DFT results

Within PET-OMAD-S (machine-learned potential), cubic IrPdCuGa [F-43m] is found to have a bulk modulus B of 196 GPa.

cubic HfGe<sub>5</sub>N<sub>8</sub> [F-43m] was studied in SevenNet-0 (machine-learned potential), where its bulk modulus B equals 227 GPa.

orthorhombic ordered CoAlSn<sub>0.5</sub>Si<sub>0.5</sub> [Imma] was studied in GGA-PBEsol, where its bulk modulus B equals 126 GPa.

Within GGA-PBEsol, Sc2TiCu3 [Cmmm] is found to have a bulk modulus B of 110 GPa.

Within HISS, rhombohedral HgMg<sub>5</sub>S<sub>4</sub>Te<sub>2</sub> [R3] is found to have a bulk modulus B of 51 GPa.

Within GGA-PBEsol, tetragonal ScCu<sub>2</sub>NiB [P4/mmm] is found to have a bulk modulus B of 155 GPa.

trigonal KCdSbBr<sub>6</sub> [P312] was studied in PET-OMAD-S (machine-learned potential), where its bulk modulus B equals 13 GPa.

Within r²SCAN, cubic Ba<sub>2</sub>ZrPtO<sub>6</sub> [Fm-3m] is found to have a bulk modulus B of 175 GPa.

Within EAM (force field), Ti4CoNi7 [P2/m] is found to have a bulk modulus B of 146 GPa.

tetragonal ordered Mg<sub>0.2</sub>Zn<sub>0.8</sub>S [I-4m2] was studied in GGA-PBEsol, where its bulk modulus B equals 74 GPa.

tetragonal La<sub>5</sub>TiIn<sub>2</sub>N<sub>2</sub> [I4/mmm] was studied in GGA-PBEsol, where its bulk modulus B equals 79 GPa.

monoclinic ordered In<sub>0.25</sub>Al<sub>0.25</sub>Ga<sub>0.5</sub>Te<sub>0.25</sub>Se<sub>0.75</sub> [Cm] was studied in rVV10, where its bulk modulus B equals 27 GPa.

Within vdW-DF2, LaPtAs [P-6m2] is found to have a bulk modulus B of 82 GPa.

Within GGA-PBEsol, hexagonal CsSrCO<sub>3</sub>F [P-6m2] is found to have a bulk modulus B of 48 GPa.

InGa2AlSb4 [I-42m] was studied in GGA-PBEsol, where its bulk modulus B equals 50 GPa.

Within LDA, ZnMoN2 [P63/mmc] is found to have a bulk modulus B of 296 GPa.

hexagonal ordered CaCuSb<sub>0.5</sub>As<sub>0.5</sub> [P-6m2] was studied in PET-OMAD-S (machine-learned potential), where its bulk modulus B equals 60 GPa.

Within GGA-PBEsol, trigonal LiCaYF<sub>6</sub> [P3] is found to have a bulk modulus B of 84 GPa.

Within GGA-PBEsol, rhombohedral GaAlS<sub>3</sub> [R3c] is found to have a bulk modulus B of 99 GPa.

Within PET-OMat-S (machine-learned potential), Zn3CdSb8 [P1] is found to have a bulk modulus B of 35 GPa.

Within PET-OMAD-S (machine-learned potential), tetragonal BeSiSb<sub>2</sub> [I-42d] is found to have a bulk modulus B of 59 GPa.

tetragonal TiIr<sub>2</sub>Cu [I4/mmm] was studied in PET-OMat-S (machine-learned potential), where its bulk modulus B equals 222 GPa.

Within GGA-PBEsol, cubic ordered Ta<sub>0.25</sub>Nb<sub>0.75</sub>NiGa [P-43m] is found to have a bulk modulus B of 176 GPa.

Within GGA-PBEsol, orthorhombic Ni<sub>2</sub>CuIn<sub>3</sub> [Cmmm] is found to have a bulk modulus B of 111 GPa.

Within BEEF-vdW, rhombohedral lithium aluminum diselenide [R-3m] is found to have a bulk modulus B of 51 GPa.

Within LDA, trigonal ZrGe<sub>2</sub>O<sub>6</sub> [P-31m] is found to have a bulk modulus B of 245 GPa.

cubic MgLu<sub>3</sub>N [Pm-3m] was studied in GGA-PBEsol, where its bulk modulus B equals 85 GPa.

rhombohedral Na<sub>3</sub>Ag<sub>3</sub>Sb<sub>2</sub> [R-3m] was studied in PET-OMat-S (machine-learned potential), where its bulk modulus B equals 27 GPa.

Within GGA-PBEsol, monoclinic Ta<sub>2</sub>Ru<sub>2</sub>CN [Pm] is found to have a bulk modulus B of 229 GPa.

GaAlAsSb [Pmm2] was studied in r²SCAN, where its bulk modulus B equals 63 GPa.

Within GGA-PBEsol, monoclinic In<sub>6</sub>Bi<sub>3</sub>Te<sub>2</sub>Se [C2/m] is found to have a bulk modulus B of 50 GPa.

Within SevenNet-0 (machine-learned potential), trigonal TaV<sub>4</sub>CN<sub>4</sub> [P3m1] is found to have a bulk modulus B of 306 GPa.